Compound & Symmetry & Case & Functional & Remark & Result \\
\hline
cubic dititanium carbide & - & - & DFT (r2SCAN) & - & average linear CTE at 100 K 1.6 10⁻⁶/K; average linear CTE at 200 K 3.6 10⁻⁶/K; average linear CTE at 300 K 4.6 10⁻⁶/K; average linear CTE at 400 K 5.1 10⁻⁶/K; average linear CTE at 500 K 5.4 10⁻⁶/K; average linear CTE at 700 K 5.7 10⁻⁶/K \\
rhombohedral LiDyS2 & R-3m & - & DFT (r2SCAN) & - & rms vibrational amplitude of lithium along a single axis at T = 0 K 0.117 Å; rms vibrational amplitude of dysprosium along a single axis at T = 0 K 0.035 Å; rms vibrational amplitude of sulfur along a single axis at T = 0 K 0.051 Å \\
tetragonal Ag2BeSnS4 & I-4 & - & DFT (r2SCAN) & signs depend on the cell's orientation & Pockels coefficient r41 -4.19 pm/V; Pockels coefficient r63 -3.75 pm/V; Pockels coefficient r13 -3.21 pm/V; Pockels coefficient r51 -2.95 pm/V \\
trigonal ZrP2O6F2 & P-3m1 & holes & HSE06+SOC & - & thermoelectric power (TEP) at 600 K with doping of 1e+18 per cubic centimetre 712 uV/K; thermoelectric power (TEP) at 600 K with doping of 1e+19 per cubic centimetre 514 uV/K; thermoelectric power (TEP) at 600 K with doping of 1e+20 per cubic centimetre 316 uV/K; thermoelectric power (TEP) at 600 K with doping of 1e+21 per cubic centimetre 123 uV/K \\
orthorhombic AgSnSbS4 & Imma & CB electrons & r2SCAN+SOC & The undoped crystal's own electrons and holes change the coefficient by 10 μV/K or more up to 10¹⁹ per cm³ at 300 K, up to 10²⁰ at 600 K and up to 10²⁰ at 900 K, and the second set's often at heavier doping and lower temperature too. Those values hang on the gap, and on giving electrons and holes the same relaxation time. r2SCAN usually makes a gap too narrow. HSE06 gives these bands a gap of 0.43 eV & max. power factor/τ (Seebeck magnitude ≥ 100 μV/K, T = 300 K) 3.1 ×10¹⁰ W/(m K² s); max. power factor/τ (Seebeck magnitude ≥ 100 μV/K, T = 600 K) 12 ×10¹⁰ W/(m K² s); max. power factor/τ (Seebeck magnitude ≥ 100 μV/K, T = 900 K) 21 ×10¹⁰ W/(m K² s) \\
wurtz-stannite Li2CdSnS4 & - & - & DFT (r2SCAN) & - & highest electromechanical coupling k² in the thickness-shear mode 4.6 %; largest effective e31 of a substrate-clamped film 0.34 C m⁻²; (e31,f²/ε)_max 1.6 GPa \\
triclinic ZnInGaTe3S & P1 & - & r2SCAN+rVV10 and r2SCAN & - & maximum longitudinal piezoelectric modulus e 0.22 C m⁻²; maximum longitudinal piezoelectric strain coefficient 4.6 pC/N; maximum shear piezoelectric charge constant 7.2 pC/N; absolute value of the hydrostatic piezoelectric charge coefficient 0.8 pC/N; piezoelectric voltage constant g33 maximized over crystal orientation 46.4 mV m/N; largest squared electromechanical coupling coefficient for thickness vibration 0.7 % \\
tetragonal CoGa2 & P4/mmm & - & DFT (r2SCAN) & - & scattering efficiency of the strongest Raman line 0 ×10⁻⁹ per cm per sr; spectrally integrated Raman efficiency (all bands) 0 ×10⁻⁹ per cm per sr \\
tetragonal AgAuGa2Te4 & I-4 & - & HSE06+SOC & - & thermoelectric power of the undoped crystal parallel to the a axis at 300 K -730 uV/K; thermoelectric power of the undoped crystal parallel to the a axis at 600 K -350 uV/K; thermoelectric power of the undoped crystal parallel to the a axis at 900 K -228 uV/K; intrinsic Scc(300 K) -500 uV/K; intrinsic Scc(600 K) -326 uV/K; intrinsic Scc(900 K) -225 uV/K \\
trigonal arsenic triselenide (As2Se3) & P-3m1 & holes & HSE06+SOC & - & (PF/τ)_max (300 K) 27 ×10¹⁰ W/(m K² s); (PF/τ)_max (600 K) 65 ×10¹⁰ W/(m K² s); (PF/τ)_max (900 K) 99 ×10¹⁰ W/(m K² s) \\
monoclinic Ba2Cd2As3 & C2/m & CB electrons & HSE06+SOC & - & thermoelectric power (TEP) at 600 K with doping of 1e+18 per cubic centimetre -506 uV/K; thermoelectric power (TEP) at 600 K with doping of 1e+19 per cubic centimetre -319 uV/K; thermoelectric power (TEP) at 600 K with doping of 1e+20 per cubic centimetre -137 uV/K; thermoelectric power (TEP) at 600 K with doping of 1e+21 per cubic centimetre -23 uV/K \\
monoclinic ordered Sb2Te1.5Se1.5 & Cm & CB electrons & r2SCAN+SOC & The undoped crystal's own electrons and holes change the coefficient by 10 μV/K or more up to 10¹⁸ per cm³ at 300 K, up to 10¹⁹ at 600 K and up to 10¹⁹ at 900 K, and the second set's often at heavier doping and lower temperature too. Those values, of which some even have their sign reversed, hang on the gap, and on giving electrons and holes the same relaxation time. r2SCAN usually makes a gap too narrow. HSE06 gives these bands a gap of 0.06 eV & (PF/τ)_max (300 K) 6.8 ×10¹⁰ W/(m K² s); (PF/τ)_max (600 K) 23 ×10¹⁰ W/(m K² s); (PF/τ)_max (900 K) 41 ×10¹⁰ W/(m K² s) \\